First-principles data

Calculations on Hg3STe2 in C2 (C2 order with 48% unlike pairs) with HSE06 hybrid DFT (remark: doubtful: a label or description may not fit the structure that was computed) yield a configurational energy relative to the ordered C2 structure containing 38% unlike pairs of 5.206 meV/atom.